First-principles data

We ran r²SCAN on ZrMoSn2S8 in C2/m, no. 12 (+2.4% axial strain in the [100] direction) and found that its cell parameter a is 12.92 Å, its unit-cell parameter b is 7.346 Å, its cell length c is 7.140 Å, its mass density is 3.999 g cm⁻³, its average nearest-neighbour interatomic distance is 2.497 Å and its minimum first-shell coordination distance d_min of Mo is 2.435 Å.
We ran r²SCAN on V3Ru2 in P4/mmm, no. 123 (+2% (110) biaxial strain) and found that its cell parameter a is 2.979 Å, its cell length c is 15.31 Å, its mass density is 8.685 g cm⁻³, its average nearest-neighbour interatomic distance is 2.547 Å, its minimum first-shell coordination distance d_min of V is 2.532 Å and its distance from vanadium to the furthest atom in its first coordination sphere is 3.086 Å.
We ran r²SCAN on Ta3Ru3Pd2 in Pmmm, no. 47 (-0.75% (100) biaxial strain) and found that its cell parameter a is 3.897 Å, its unit-cell parameter b is 3.922 Å, its cell length c is 7.984 Å, its mass density is 14.41 g cm⁻³, its average nearest-neighbour interatomic distance is 2.709 Å and its minimum first-shell coordination distance d_min of Ta is 2.655 Å.
When C12H12N2Te2 in P-1, no. 2 (at 3 GPa) is calculated with HSE06+D3, the cell parameter a is 6.446 Å, the unit-cell parameter b is 7.108 Å, the cell length c is 7.340 Å, the mass density is 2.658 g cm⁻³, the average nearest-neighbour interatomic distance is 1.213 Å and the minimum first-shell coordination distance d_min of Te is 2.101 Å.
We ran GGA-PBEsol on Ag2O in Pnma, no. 62 (remark: doubtful) and found that its cell parameter a is 6.971 Å.
When Pt2AgS4 in P2/m, no. 10 is calculated with r²SCAN, the cell parameter a is 6.292 Å, the unit-cell parameter b is 7.146 Å, the cell length c is 6.823 Å, the mass density is 7.632 g cm⁻³, the average nearest-neighbour interatomic distance is 2.386 Å and the conventional unit cell angle β is 117.3 deg.
We ran r²SCAN on IrNiCuAl2 in P3m1, no. 156 (at 3 GPa) and found that its cell parameter a is 3.975 Å, its cell length c is 5.038 Å, its mass density is 8.876 g cm⁻³, its average nearest-neighbour interatomic distance is 2.415 Å and its mean bond length between the Ir site and its 11 nearest neighbours is 2.584 Å.
When MgCd4S2Se3 in R3m is calculated with r²SCAN, the cell parameter a is 4.233 Å, the cell length c is 52.03 Å, the mass density is 4.782 g cm⁻³ and the average nearest-neighbour interatomic distance is 2.573 Å.